Within DD-PBE0 on HSE06 geometries, a Zn_In center in bixbyite In2O3 (charge 0, spin 1/2, on the In site with 6 O at a mean 2.19 Å, about C2 symmetry, nucleus: O with 1 Zn at 2.10 Å and 3 In at 2.22 to 2.42 Å, with the most spin, mean of 2 alike) (remark: a lower, rearranged state exists) is found to have an a_iso(¹⁷O) of -49.6 MHz, a uniaxial hyperfine constant b of the oxygen-17 nucleus (A∥ = a + 2b) of -69.5 MHz, a ¹⁷O quadrupolar coupling constant CQ of -7.71 MHz and a spin density integrated over the atom's Voronoi cell of 0.442 electrons.